## trigonal Ga2AlNAs2 (space group P3m1), using the In2AlNAs2 cell parameters
r²SCAN results
D(E) averaged from about 0.2 eV below to about 0.2 eV above E_F: 0.106 states/eV per atom